First-principles data

We ran HSE on NiCuAg2 in Cmmm, no. 65 ((1,1) superlattice) and found that its theoretical energy band gap is 0.00 eV.